First-principles data

## InGa2AlSb4 (space group R3m)
PBE+D3(BJ) results
calculated energy band gap: 0.00 eV